First-principles data

formula & symmetry & system & functional & remark & result \\
\hline
monoclinic HfO$_{2}$ & P2$_{1}$/c & defect pair of N at an interstitial site and N at an interstitial site, charge +2, at a 3-fold site of O, C1 symmetry, local vibrational mode: the 2nd highest of 4 & PBEsol at r2SCAN's lattice & its lab check passed, but had no case like this & harmonic wavenumber 1216 cm-1 \\
amorphous InGaZnO$_{4}$ with a low mass density of 5.53 g cm⁻³ & - & Ga atom (bonded to 4 O at 1.80 to 1.94 Å), pristine structure from quench run 2 & LAK on r2SCAN geometries & such values missed their lab check; a learned potential made the glass; the sign means little, as η is near 1 & quadrupole coupling C_Q of ⁷¹Ga -21.4 MHz \\
H$_{2}$O/F⁻ ligand exchange in water ([TiF$_{5}$(H$_{2}$O)]²⁻ → [TiF$_{6}$]³⁻) & - & - & r2SCAN-D4/SMD//B3LYP-D4 with no outer waters & the same calculation in ωB97M-V/SMD missed its lab check; the method's mean absolute error on like measurements is 8.8 log units & log10 of the binding constant at 25 °C 6.6 \\
H$_{2}$(ads) + F(ads) → HF(ads) + H(ads) on Al-terminated Al$_{3}$Ti(110) & - & - & rev-vdW-DF2 & the saddle has no imaginary mode on a rigid slab; DFT didn't follow the whole path & H-H distance in the transition state (breaking bond) 1.37 Å; H-F distance in the transition state (forming bond) 1.02 Å; net Bader charge on the adsorbate in the transition state -0.88 e; zero-point correction to the forward barrier 0.06 eV \\
sulfur in-diffusion at Al(111) & - & 2.0 S atoms per nm², from the lowest-energy adsorption site to the lowest-energy subsurface site at depth ≤ 2.15 Å & rev-vdW-DF2 + harmonic transition-state theory & not checked against measurements & log10 of the rate constant in s⁻¹ (200 °C) -9.5; log10 of the rate constant in s⁻¹ (300 °C) -5.6; log10 of the rate constant in s⁻¹ (400 °C) -2.8 \\
Pd$_{2}$Si & P$\bar{6}$2m & palladium-on-silicon-site plus silicon monovacancy pair & r2SCAN & not checked against measurements; may not be converged with the cell's size; the crystal distorts easily, so it may depend on the cell & migration volume (along c) -0.6 Å³; magnitude of the saddle's imaginary frequency (along c) 0.6 THz \\
WSi$_{2}$ & I4/mmm & off-center substitutional F at the W site & LAK + defect scattering theory & not checked against measurements; only the initial slope, as a whole at.% may add far less; spin-orbit coupling would change it & residual resistivity in the dilute limit (averaged over directions) 61.1 μΩ cm per at.% \\
trimethylsilylated α-cristobalite SiO$_{2}$(101) with 2.4 OSiMe3 and 2.4 OH per nm² & - & etch step (*O)Si(CH3)3 + FNO(g) → (*O)SiF(CH3)2 + CH3(NO)(g) (FNO replacing CH3), surface area of 1.63 nm² per cell & r2SCAN+rVV10 & - & Si-F distance at the transition state (a bond that the reaction forms) 1.80 Å; C-N distance at the transition state (a bond that the reaction forms) 2.26 Å; F-N distance at the transition state (a bond that the reaction breaks) 2.07 Å; Si-C distance at the transition state (a bond that the reaction breaks) 2.14 Å; lower bound on the transition state's imaginary frequency 122 cm-1 \\
clean W(110) & - & reaction HfCp2Cl2 → C10H9Cl2Hf* + H* (by C-H scission; HfCp2Cl2 = dichlorobis(cyclopentadienyl)hafnium) at a full inhibitor layer of acetylacetone (enol) (bound by Hacac → C5H7O2* + ½ H2; 2.7 per nm²), A = 1.48 nm² per cell & optB88-vdW//r2SCAN+rVV10 & not checked against measurements & transition-state energy (relative to the separated reactants) 2.37 eV; activation barrier (from the adsorbed state) 3.02 eV; shift of the transition-state energy by the inhibitor (inhibited less uninhibited surface, each at its best site) 3.91 eV; reaction energy (from the separated reactants to the adsorbed products) 1.63 eV \\
TaC & Fm$\bar{3}$m & 1/2[1$\bar{1}$0](111) slip & RPBE on r2SCAN geometries & not checked against measurements & unstable stacking fault energy (also relaxed sideways) 1514 mJ/m² \\
clean Ru(0001) & - & reaction TiCl4 → TiCl4* (between the inhibitors) at a full inhibitor layer of bis(dimethylamino)dimethylsilane (bound by SiMe2(NMe2)2 → SiC6H17N2* + ½ H2; 1.9 per nm²), lateral cell area 1.57 nm², under 10 Pa of gas & transition-state theory on r2SCAN+rVV10 & not checked against measurements; from a constrained structure, not a true saddle; other bonds change too; the adsorbed precursor is ionized, so this holds only at about one per cell; the inhibitors move aside, over an unknown barrier; the top may be a constrained point on the way into the layer; with estimated vibrations & log10 of the net rate per site in s⁻¹, ignoring competing reactions (150 °C) 4.3; log10 of the net rate per site in s⁻¹, ignoring competing reactions (250 °C) 4.2; log10 of the net rate per site in s⁻¹, ignoring competing reactions (350 °C) 4.2 \\
the aqueous oxidation of the Si-H bond of Si(SiH3)3-H (a cluster model of silicon) by H2O2 with F⁻ & - & 3 further explicit waters, etchant at 1 mol/L, its parts already together, multistep oxidation & ωB97M-V/C-PCM//B3LYP-D4 & this method missed its lab check & Gibbs energy barrier at 25 °C (largest rise from the reactants or any minimum reached first) 129.4 kJ/mol; log10 of the Eyring rate per bond in s⁻¹ (25 °C, 1 mol/L of preassociated etchant) -9.9 \\
diamond cubic Si & Fd-3m & Ga on Si's site next to a vacancy of Si, charge -1, spin 1, about C3v symmetry, nucleus: Ga with 3 Si at 2.39 Å, part of the defect, 3.73 Å from the atom with the most spin & DD-PBE0 on HSE06 geometries & the isotropic part lacks core polarization & isotropic ⁶⁹Ga hyperfine coupling a -11.9 MHz; axial ⁶⁹Ga hyperfine coupling b (A∥ = a + 2b) -2.93 MHz \\
gas-phase negative ion formation via e⁻ + GaClI → GaCl⁻ + I & - & - & CCSD(T)//ωB97X-D3(BJ) & not checked against measurements & thermochemical threshold energy at 0 K 0.61 eV \\
an extra Al atom in amorphous Ta40W35Si25 & - & relaxed from the largest voids, mean over sites & r2SCAN & this method missed its lab check; a learned potential made the glass; some hops end in hardly any well; other atoms move most in some hops; some hops don't start from their lowest state; the glass settled further at some sites; single hops understate the barrier to diffusion & barrier of the easiest single hop 1.25 eV; solution energy at the easiest hop's saddle (against bulk Al) 1.79 eV \\
the reaction SiH* → H* + Si* on Si-terminated Mo5Si3(110) & - & - & RPBE//rev-vdW-DF2 & - & activation barrier from the adsorbed reactant 0.26 eV \\
4H-SiC & - & substitutional Ni on the Si site, 4H polytype, charge -2, spin 1, on the hexagonal site of Si, about C3v symmetry, nucleus: Si with 4 C at 1.81 to 1.91 Å, 3.05 Å from the atom with the most spin, mean of 3 alike & HSE06 & the isotropic part lacks core polarization & principal ²⁹Si hyperfine value (smallest in size) -6.82 MHz; principal ²⁹Si hyperfine value (middle in size) -7.08 MHz; principal ²⁹Si hyperfine value (largest in size) -9.32 MHz \\
AlN(10$\bar{1}$0) slab with a single H adsorbed on every top-layer N and a single NH$_{2}$ on every top-layer Al & - & band of the antisymmetric Al-N stretch of NH bonded to three Al (mixed with the skeletal bend at NH bonded to three Al; skeletal bend at Al bonded to four N; 9 modes per cell), in-plane cell area of 0.9 nm² & rev-vdW-DF2 & not checked against measurements & infrared intensity (per cell, field normal to the surface) 3.4 km/mol \\
amorphous Si3N4 with 4.3 NH2 and 4.3 NH per nm², carrying the product of N-H* + Ru(EtCp)2 → N-Ru(EtCp)* + EtCpH & - & reaction Ru(EtCp)* + H2 → RuH* + EtCpH, lateral cell area 1.16 nm², under 10 Pa of gas & transition-state theory on optB88-vdW//r2SCAN+rVV10 & not checked against measurements; its edge-sharing tetrahedra may be unusually reactive; one patch of a glass that a learned potential made; the precursor's own reaction is doubtful; the slab has a lower form; with estimated vibrations & log10 of the rate constant of the reaction from the adsorbed state in s⁻¹ (250 °C) 1.9 \\
clean (110) surface of AlAs & - & reaction Be (adatom) + Al (top layer) → Be (top layer) + Al (adatom) (an adatom's exchange into the top layer), A = 1.36 nm² per surface cell & RPBE//r2SCAN+rVV10 & not checked against measurements & reaction energy -0.28 eV \\
a-InZnO (In:Zn = 1:1) & - & O atom (bonded to 1 In and 3 Zn; 3.32 Å from the defect) at interstitial H (charge -1; as H on metal; nearest metals In at 1.8 Å, Zn at 2.3 Å, Zn at 2.7 Å, Zn at 2.9 Å and Zn at 3.0 Å) & LAK on r2SCAN geometries & such values missed their lab check; a learned potential made the glass; usually not the lowest form at this charge; includes a lasting rearrangement of the glass & quadrupole coupling C_Q of ¹⁷O 2.44 MHz \\
gas-phase dissociative ionization e⁻ + In(iPr)3 → In(iPr)2 + iPr⁺ + 2 e⁻ & - & - & B2GP-PLYP-D3(BJ)//ωB97X-D3(BJ) & not checked against measurements & thermochemical threshold energy at 0 K 9.52 eV \\
a-GaZnO (Ga:Zn = 1:5) & - & Ga atom (bonded to 4 O; 3.47 Å from the defect) at interstitial H (charge -1; as H on metal; nearest metals Zn at 1.6 Å, Zn at 1.7 Å, Zn at 3.2 Å, Zn at 3.2 Å and Zn at 3.2 Å) & r2SCAN & such values missed their lab check; a learned potential made the glass; usually not the lowest form at this charge & quadrupole coupling C_Q of ⁷¹Ga 26.2 MHz; field-gradient asymmetry η 0.39 \\
S substituting for Si at the coincidence interface of B20 CoSi(001) with two sheets of graphene & - & most stable site, one solute atom per 0.77 nm², matched at 4:15 surface cells, rotated by 15°, graphene strained by 0.8% and -3% & r2SCAN+rVV10 & an idealized interface, with no sites tried inside the graphene; may not be fully relaxed; the host has moments that may be an artifact; the interface was relaxed in a higher electronic state & shortest S-Co distance from the solute 2.22 Å; shortest S-Si distance from the solute 2.78 Å; Bader charge of the S solute -0.68 e; Voronoi volume of the S solute 15.1 Å³ \\